Calculated properties

vacancy–P in 3 µm of silicon, doped to 1.2e15 cm⁻³ by VASP (PBE, one k-point) → VBM-referenced energy of the first level 0.628 eV, depth of the last level below the conduction band edge 0.179 eV, log10 of the dark current density -11.8 A/cm²